First-principles data

Calculations on B4TaW2 (space group Immm) with r2SCAN+rVV10 yield a heat of formation of -0.52 eV per atom. Calculations on AuLi3 (space group Fm-3m) with r2SCAN+rVV10 yield a heat of formation of -0.35 eV per atom. Calculations on Hf2Te (space group C2/m) with r2SCAN yield a heat of formation of -0.56 eV per atom. With r2SCAN, we obtain for TaW5 (space group Cmmm) a heat of formation of -0.08 eV per atom. With r2SCAN, we obtain for K2O8RbTbV2 (space group P-3m1) a heat of formation of -2.81 eV per atom. Calculations on AgZn2InPo4 (space group I-42m) with r2SCAN+rVV10 yield a heat of formation of -0.20 eV per atom. With r2SCAN, we obtain for CoPuSi2 (space group P21/m) a heat of formation of -0.64 eV per atom. Calculations on Ti16CoSi31 (space group C2) with r2SCAN yield a heat of formation of -0.49 eV per atom. Calculations on Cd2Hg2Se5Zn (space group I-4m2) with HSEsol yield a heat of formation of -0.58 eV per atom. Calculations on NPbTh (space group P4/nmm) with HSE06 yield a heat of formation of -1.26 eV per atom. Calculations on Y2Zn3 (space group Cmcm) with r2SCAN+rVV10 yield a heat of formation of -0.40 eV per atom. With r2SCAN, we obtain for Cs6OBr4 (space group R-3c) a heat of formation of -1.80 eV per atom. Calculations on MnPdSb6 (space group C2/m) with r2SCAN yield a heat of formation of -0.17 eV per atom. With r2SCAN, we obtain for HfZr3 (space group P6/mmm) a heat of formation of -0.02 eV per atom. With r2SCAN, we obtain for B12Rh28S (space group P3m1) (nonmagnetic calculation) a heat of formation of -0.22 eV per atom. With r2SCAN+rVV10, we obtain for Hg2Mg3Se5 (space group Imm2) a heat of formation of -0.95 eV per atom.